Calculated properties

Crystal	System	Method	Remark	Result
bare Ru(0001)	Cl atom (bonded to 3 Ru of the surface) of reacted SiHCl3 (split into Cl2Si (on Ru), H (on Ru) and Cl (on Ru)), coverage 0.99 per nm²	PBEsol ΔSCF on r2SCAN+rVV10 geometries	its lab check passed, but had no case like this; other products may be lower	Cl 2p3/2 core-electron binding energy (CEBE) from E_F on a scale anchored to one measured line 198.92 eV
Mo(110)-(2×1)-O (θ = 1/2, 3-fold hollow sites)	Cl atom (bonded to 3 Mo of the surface) of reacted SiH2Cl2 (split into ClH2Si (on O) and Cl (on Mo)), coverage 0.89 × 10¹⁴ cm⁻²	RPBE ΔSCF on r2SCAN+rVV10 geometries	its lab check passed, but had no case like this; other products may be lower	Cl 2p3/2 core-electron binding energy (CEBE) from E_F on a scale anchored to one measured line 199.12 eV
hydroxylated α-cristobalite SiO2(101) (single silanols, 4.9 OH/nm²)	Cl atom (in Cl2Hf; bonded to Hf; one of 2 alike) of the adsorbed product of the step O-H* + O-HfCl3* → (O)2HfCl2* + HCl (earlier: HfCl4 binds at O-H and loses Cl as HCl), coverage 0.61 × 10¹⁴ cm⁻²	HSE06 ΔSCF on r2SCAN+rVV10 geometries	its lab check passed, but had no case like this; the product may have lower forms	Cl 2p3/2 XPS peak position on a binding-energy scale zeroed at the adsorbate-free surface's vacuum level and calibrated with one measured line 205.19 eV
bare (0001) surface of α-Al2O3	Cl atom (bonded to Si; one of 3 alike) of intact adsorbed SiCl4, coverage 0.73 × 10¹⁴ cm⁻²	HSE06 ΔSCF on r2SCAN+rVV10 geometries	its lab check passed, but had no case like this; at best metastable, as a reacted form is lower	Cl 2p3/2 XPS peak position on a binding-energy scale zeroed at the adsorbate-free surface's vacuum level and calibrated with one measured line 206.31 eV
Si(111) surface with each outermost Si atom capped by one F atom	Cl atom (bonded to Si of the surface) of reacted HfCl4 (split into Cl3FHf (with F from the slab, on F) and Cl (on Si)), coverage 0.87 × 10¹⁴ cm⁻²	PBEsol ΔSCF on r2SCAN+rVV10 geometries	its lab check passed, but had no case like this; an idealized termination; other products may be lower	Cl 2p3/2 XPS peak position on a binding-energy scale zeroed at the adsorbate-free surface's vacuum level and calibrated with one measured line 205.27 eV
clean monoclinic HfO2(-111) surface	Cl atom (bonded to Si; Cl-Si 2.11 Å) of intact adsorbed SiCl4, coverage 0.76 × 10¹⁴ cm⁻²	PBEsol ΔSCF on r2SCAN+rVV10 geometries	its lab check passed, but had no case like this; at best metastable, as a reacted form is lower	Cl 2p3/2 XPS peak position on a binding-energy scale zeroed at the adsorbate-free surface's vacuum level and calibrated with one measured line 204.25 eV
bare Ir(111) surface	Cl atom (in Cl3Ge; bonded to Ge, and to Ir of the surface; one of 2 alike) of reacted GeCl4 (split into Cl3Ge (on Ir) and Cl (on Ir)), coverage 0.98 × 10¹⁴ cm⁻²	RPBE ΔSCF on r2SCAN+rVV10 geometries	its lab check passed, but had no case like this; other products may be lower	Cl 2p3/2 core-electron binding energy (CEBE) from E_F on a scale anchored to one measured line 198.59 eV
bare RuAl(110)	Cl atom (bonded to P; one of 2 alike) of intact adsorbed PCl3, coverage 1.00 per nm²	r2SCAN ΔSCF on r2SCAN+rVV10 geometries	its lab check passed, but had no case like this; at best metastable, as a reacted form is lower	Cl 2p3/2 core-electron binding energy (CEBE) from E_F on a scale anchored to one measured line 198.92 eV
amorphous InGaZnO4 surface with OH at an areal density of 6.9 nm⁻²	Cl atom (bonded to Ti, and to In of the surface) of intact adsorbed TiCl4, coverage 0.86 × 10¹⁴ cm⁻²	r2SCAN ΔSCF on r2SCAN+rVV10 geometries	its lab check passed, but had no case like this; one small patch, and a learned potential made the glass; the surface is metastable, as it has a lower form; a bond of the surface opens	Cl 2p3/2 XPS peak position on a binding-energy scale zeroed at the adsorbate-free surface's vacuum level and calibrated with one measured line 203.93 eV
(0001) face of beta-Si3N4 bearing 6.0 NH2 and 6.0 NH species per square nanometre	Cl atom (in Cl4H2NSi2; bonded to Si; Cl-Si 2.09 Å) of the adsorbed product of the step N-Si(SiCl3)Cl2* + NH3 → N-Si(SiCl3)Cl(NH2)* + HCl (earlier: Si2Cl6 binds at N-H and loses Cl as HCl; SiCl3 = trichlorosilyl), coverage 0.67 × 10¹⁴ cm⁻²	PBEsol ΔSCF on r2SCAN+rVV10 geometries	its lab check passed, but had no case like this; the product may have lower forms	Cl 2p3/2 XPS peak position on a binding-energy scale zeroed at the adsorbate-free surface's vacuum level and calibrated with one measured line 203.73 eV
AlN(10-10) with 1 ML of OH on Al and 1 ML of H on N (1 ML = one per top-layer atom of that element)	Cl atom (bonded to Hf; one of 4 alike) of intact adsorbed HfCl4, coverage 1.08 × 10¹⁴ cm⁻²	HSE06 ΔSCF on r2SCAN+rVV10 geometries	its lab check passed, but had no case like this; the surface is metastable, as it has a lower form	Cl 2p3/2 XPS peak position on a binding-energy scale zeroed at the adsorbate-free surface's vacuum level and calibrated with one measured line 203.19 eV
distorted form of the adsorbate-free c-TaN(100) surface	Cl atom (in Cl2HSi; bonded to Si, and to Ta of the surface; one of 2 alike) of reacted SiHCl3 (split into Cl2HSi (on Ta) and Cl (on Ta)), coverage 0.65 × 10¹⁴ cm⁻²	PBEsol ΔSCF on r2SCAN+rVV10 geometries	its lab check passed, but had no case like this; the thin slab distorts; the surface is metastable, as it has a lower form; the slab is probably too thin, so it may be 0.4 eV off; other products may be lower	Cl 2p3/2 core-electron binding energy (CEBE) from E_F on a scale anchored to one measured line 200.21 eV
bare Rh(111) surface	Cl atom (in Cl4Nb; bonded to Nb, and to Rh of the surface; one of 3 alike) of reacted NbCl5 (split into Cl4Nb (on Rh) and Cl (on Rh)), coverage 1.01 × 10¹⁴ cm⁻²	r2SCAN ΔSCF on r2SCAN+rVV10 geometries	its lab check passed, but had no case like this; other products may be lower	Cl 2p3/2 core-electron binding energy (CEBE) from E_F on a scale anchored to one measured line 198.47 eV
bare C54-TiSi2(001)	Cl atom (in C2H6AlCl; bonded to Al, and to Ti of the surface) of reacted AlMe2Cl (inserted into a surface bond), coverage 0.64 per nm²	RPBE ΔSCF on r2SCAN+rVV10 geometries	its lab check passed, but had no case like this; the thin slab distorts; the surface is metastable, as it has a lower form; other products may be lower	Cl 2p3/2 core-electron binding energy (CEBE) from E_F on a scale anchored to one measured line 199.14 eV
bare NiAl(110)	Cl atom (bonded to W, and to Al of the surface; one of 4 alike) of intact adsorbed WCl5, coverage 1.08 per nm²	r2SCAN ΔSCF on r2SCAN+rVV10 geometries	its lab check passed, but had no case like this; may include a change of magnetic state	Cl 2p3/2 core-electron binding energy (CEBE) from E_F on a scale anchored to one measured line 198.68 eV
bare CoSi2(111), ending in a Si-Co-Si trilayer	Cl atom (bonded to Si and Co of the surface) of reacted SiH3Cl (split into SiH3 (on Co and Si) and Cl (on Co and Si)), coverage 0.91 per nm²	RPBE ΔSCF on r2SCAN+rVV10 geometries	its lab check passed, but had no case like this; other products may be lower	Cl 2p3/2 core-electron binding energy (CEBE) from E_F on a scale anchored to one measured line 198.83 eV
bare NiSi(010), in the setting Pnma, whose b is the shortest axis	Cl atom (in Cl4W; bonded to W; one of 2 alike) of reacted WCl6 (split into Cl4W (on Ni and Si) and 2 × Cl (on Si)), coverage 0.89 per nm²	PBEsol ΔSCF on r2SCAN+rVV10 geometries	its lab check passed, but had no case like this; the thin slab distorts; the surface is metastable, as it has a lower form; other products may be lower	Cl 2p3/2 core-electron binding energy (CEBE) from E_F on a scale anchored to one measured line 198.11 eV
clean TiN(100) surface	Cl atom (bonded to Ti of the surface; one of 2 alike) of the adsorbed product of the step MoO2Cl* → MoO2* + Cl* (earlier: MoO2Cl2 dissociates at its bond to Cl), coverage 0.86 × 10¹⁴ cm⁻²	RPBE ΔSCF on r2SCAN+rVV10 geometries	its lab check passed, but had no case like this; the product may have lower forms	Cl 2p3/2 core-electron binding energy (CEBE) from E_F on a scale anchored to one measured line 197.94 eV